| Formula | Theory | Remark | Result |
|---|---|---|---|
| I4/mmm NbGa3(001) on I4/mmm Ba2ZrO4(001) | r2SCAN+rVV10 | - | shortest interatomic distance across the interface 1.92 Å; interface dipole (ID) 2.71 eV |
| I4/mmm NbGa3(001)/Cm B4C(010) junction | r2SCAN+rVV10 | this method failed a lab check: work of separation | work of separation per unit area 3.42 J/m^2 |
| Fm-3m ThN(100)/Pnma Sb2S3(100) junction | r2SCAN+rVV10 | - | shortest interatomic distance across the interface 2.71 Å; interface dipole (ID) -1.84 eV |
| Pm-3m LaAlO3(110), distorted by relaxation, on Fm-3m Cu(111) | r2SCAN+rVV10 | this method missed its lab check | out-of-plane static dielectric constant of the film material (bulk value) 29.5; electronic contribution to the film material's bulk dielectric constant along the normal 4.48 |
| I4/mmm In(110)/Pnma Li3PO4(100) junction | r2SCAN+rVV10 | this method failed a lab check: work of separation | work of separation per unit area 0.38 J/m^2 |
| Pnnm CrB4(101) deposited on R-3m LaCuO2(01-12) | r2SCAN+rVV10 with HSE06 band edges | this method failed a lab check: a barrier's change between two metals on one substrate | n-type barrier height 1.47 eV; p-type barrier height 2.34 eV |
| I-42d ZnSnSb2(100) deposited on F-43m ZnTe(100), fit 2 | HSE06 hybrid DFT | not checked against measurements | valence band offset Ev(film) − Ev(substrate) 0.51 eV; conduction band offset Ec(film) − Ec(substrate) -1.17 eV |
| WB2 contact on SiGe(110) | r2SCAN with HSE06 band edges | this method failed its lab check | n-type barrier height 0.63 eV; p-type barrier height 0.41 eV |